DFT results

| Formula | Space group | Functional | Vacuum work function [eV] |
|---|---|---|---|
| (001) tetragonal Ba7 Hf4 N1 Nb2 O18 surface | I4/mmm | r2SCAN | 1.14 |